Computed values

| formula | symmetry | theory | remark | energy of formation [eV/atom] |
|---|---|---|---|---|
| monoclinic SnSi4C | Cm, No. 8 | DFT (PBEsol) | doubtful: it includes the strain energy of another functional's geometry | 0.38 |
| TaNb2CN2 | P3m1 | DFT (PBEsol) | - | -1.03 |
| hexagonal Co6Ge2Si | P-6, No. 174 | DFT (PBEsol) | - | -0.22 |
| monoclinic Ta5TiC3Si3 | Cm, No. 8 | PET-OMAD-S (machine-learned potential) | - | -0.47 |
| monoclinic Mo2TiCrN4 | P2/m, No. 10 | DFT (PBEsol) | doubtful: it includes the strain energy of another functional's geometry | -0.79 |
| hexagonal TiReSe4 | P-6m2, No. 187 | PBE+D3(BJ) | - | -0.57 |
| orthorhombic AlBN2 | Amm2, No. 38 | PET-OMAD-S (machine-learned potential) | doubtful: it includes the strain energy of another functional's geometry | -0.85 |
| rhombohedral Sn3Ge2Pb9 | R3m, No. 160 | PET-OMat-S (machine-learned potential) | - | 0.23 |